Calculated properties

With r2SCAN, we obtain for cubic In2O3 (space group Ia-3) in which Re replaces 3.12% of the In atoms (9.5×10²⁰ cm⁻³) (periodic array of neutral dopants, site beside 6 O, at the undoped r2SCAN lattice, site symmetry -3, no spin-orbit coupling) (remark: not checked against measurements) a mean energy of the minority-spin Re d level in the conduction band above the valence band edge of 3.88 eV, a bottom of the Re d level in the conduction band in the minority-spin channel, referenced to the valence band maximum of 3.66 eV, a top of the minority-spin Re d level in the conduction band above the valence band edge of 4.21 eV, a minority-spin Re d-level occupancy in the CB of 0.0 % and a share on Re of the minority-spin Re d level in the conduction band of 60 %.